With r2SCAN meta-GGA, we obtain for Nd2Ni2Ag (Cmmm) a density of 8.15 g/cm³, an energy above competing phases of -11 meV/atom and a states at Fermi level of 0.81 per eV per atom.
With r2SCAN meta-GGA, we obtain for the Pd-Ga compound Pd3Ga (Pm-3m) a density of 11.02 g/cm³, an energy above competing phases of 61 meV/atom, a cohesive energy of 4.23 eV/atom and a states at Fermi level of 0.83 per eV per atom.
With r²SCAN+rVV10, we obtain for Na2BeSe2 (sodium beryllium selenide) (Ibam) a density of 3.42 g/cm³, an energy above competing phases of -23 meV/atom and a cohesive energy of 3.47 eV/atom.
Calculations on Ni9O10 (nickel oxide) (P-1) with r²SCAN+U+rVV10 yield a density of 6.46 g/cm³ and an energy above competing phases of 42 meV/atom.
In the lab, CaVO3 (Pnma) shows a density of 4.291 g/cm³ (perovskite type, X-ray cell volume). Calculations on orthorhombic CaVO3 (Pnma) with r²SCAN+U yield a density of 4.29 g/cm³ and an energy above competing phases of -3 meV/atom.
Calculations on MoGe (molybdenum germanide) (P213) with r²SCAN+rVV10 yield a density of 9.19 g/cm³, an energy above competing phases of 72 meV/atom, a cohesive energy of 5.13 eV/atom and a states at Fermi level of 0.67 per eV per atom.
With r2SCAN meta-GGA, we obtain for Zr2BN (P4/mmm) a density of 6.49 g/cm³, an energy above competing phases of 85 meV/atom, a cohesive energy of 6.91 eV/atom and a states at Fermi level of 0.20 per eV per atom.
Calculations on Mo24ZnSi7 (molybdenum zinc silicide) (Im-3) with r2SCAN meta-GGA yield a density of 9.11 g/cm³, an energy above competing phases of -4 meV/atom, a cohesive energy of 5.59 eV/atom and a states at Fermi level of 0.44 per eV per atom.
In the lab, Ta5Si3 (I4/mcm) shows a density of 13.06 g/cm³ (X-ray). Calculations on α-Ta5Si3 with DFT (PBEsol) yield a density of 13.17 g/cm³, an energy above competing phases of 41 meV/atom and a states at Fermi level of 0.48 per eV per atom.
Calculations on PbTiS2 (lead titanium sulfide) (R-3m) with r2SCAN meta-GGA yield a density of 5.88 g/cm³, an energy above competing phases of 3 meV/atom and a states at Fermi level of 0.53 per eV per atom.
Calculations on Ca5Sb2Te2 (C2/m) with r²SCAN+rVV10 yield a density of 3.56 g/cm³, an energy above competing phases of 177 meV/atom and a cohesive energy of 3.78 eV/atom.
With r²SCAN+rVV10, we obtain for RbLi3Se2 (rubidium lithium selenide) (C2/m) a density of 3.19 g/cm³, an energy above competing phases of 43 meV/atom and a cohesive energy of 3.21 eV/atom.
In experiments on Fe3Al (Fm-3m), the density is 6750 kg/m³ (DO_3). Calculations on D03 Fe3Al with r2SCAN meta-GGA yield a density of 6.70 g/cm³, an energy above competing phases of 46 meV/atom, a cohesive energy of 4.54 eV/atom and a states at Fermi level of 1.13 per eV per atom.
Experimentally, AlSb (F-43m) has a density of 4.18 g/cm³ (solid at its melting point) and a cohesive energy of 165 kcal/mol (zincblende). Calculations on AlSb (aluminum antimonide) with r2SCAN meta-GGA yield a density of 4.19 g/cm³ and a cohesive energy of 3.34 eV/atom.
With r2SCAN meta-GGA, we obtain for RhSnTe (Pbca) a density of 8.68 g/cm³, an energy above competing phases of 8 meV/atom and a cohesive energy of 4.18 eV/atom.
Calculations on ThNiSi (thorium nickel silicide) (I41md) with r2SCAN meta-GGA yield a density of 9.09 g/cm³, an energy above competing phases of -36 meV/atom, a cohesive energy of 5.92 eV/atom and a states at Fermi level of 0.76 per eV per atom.